First-principles data

When Ag migration by the interstitial mechanism in W [Pm-3n] is calculated with DFT (r2SCAN) (remark: this method missed its lab check), the height of the highest saddle point above the substitutional configuration of the diffusing atom is 7.86 eV.